Simulation summary

Calculations on the (010) surface of orthorhombic Co2 Cr1 (space group Cmcm) (12.8 Å film) with PBEsol+DMFT yield a largest long-lived d-shell local moment in the paramagnetic state of 0.712 μ_B, a largest unscreened (instantaneous) d-shell local moment of 2.275 μ_B and a quasiparticle mass renormalization of 1.739.
With PBEsol+DMFT, we obtain for the (110) surface of tetragonal Al1 Cr2 Mn3 (space group P4/mmm) (5.9 Å film) a largest long-lived d-shell local moment in the paramagnetic state of 2.438 μ_B and a largest unscreened (instantaneous) d-shell local moment of 2.982 μ_B.
With PBEsol+DMFT, we obtain for tetragonal B1 Ca1 Ru2 Si1 Sn1 (space group P4mm) a largest long-lived d-shell local moment in the paramagnetic state of 0.000 μ_B, a largest unscreened (instantaneous) d-shell local moment of 1.414 μ_B and a quasiparticle mass renormalization of 1.049.
Calculations on the (010) surface of orthorhombic As1 Co1 Mg1 (space group Pnma) (9.8 Å film) with PBEsol+DMFT yield a largest long-lived d-shell local moment in the paramagnetic state of 0.399 μ_B, a largest unscreened (instantaneous) d-shell local moment of 1.406 μ_B and a quasiparticle mass renormalization of 1.533.
Calculations on a Ga_B center in hexagonal B2 Fe3 Zr1 (space group P6/mmm) (1 in 12) with PBEsol+DMFT yield a largest long-lived d-shell local moment in the paramagnetic state of 0.602 μ_B and a largest unscreened (instantaneous) d-shell local moment of 1.818 μ_B.
Calculations on A15 Nb3Al (space group Pm-3n) with PBEsol+DMFT yield a largest long-lived d-shell local moment in the paramagnetic state of 0.177 μ_B, a largest unscreened (instantaneous) d-shell local moment of 1.742 μ_B and a quasiparticle mass renormalization of 1.135.
Calculations on Mg substituting for Ni (site 3 of 3) in Ba6Ni5O15 (space group R32) (1 in 5) with PBEsol+DMFT yield a largest long-lived d-shell local moment in the paramagnetic state of 0.046 μ_B and a largest unscreened (instantaneous) d-shell local moment of 1.203 μ_B.
With PBEsol+DMFT, we obtain for a neutral v_O center (site 2 of 5) in orthorhombic O5 Ta1 V1 (space group Pmc21) (28-atom cell) a largest long-lived d-shell local moment in the paramagnetic state of 0.468 μ_B and a largest unscreened (instantaneous) d-shell local moment of 1.542 μ_B.